{"formula": "C-type Y2O3", "case": "O-site N, M_tot = 1 μ_B at q = +2, M_tot = 0 μ_B at q = +1", "xc": "HSE06", "remark": "one charge is never the lowest (negative U); the spin is unsure", "transition level above valence band (+2/+1) [eV]": 2.06, "transition level below conduction band (+2/+1) [eV]": 3.60}
{"formula": "SiHMe3 adsorbed on a free monolayer of WS2", "case": "not dissociated, surface concentration 0.72E14 cm-2", "xc": "r²SCAN+rVV10", "deformation energy of the surface [eV]": 0.00, "deformation energy of the adsorbate [eV]": 0.00, "interaction energy of the deformed adsorbate and surface [eV]": -0.32, "nonlocal dispersion term of the adsorption energy [eV]": -0.27}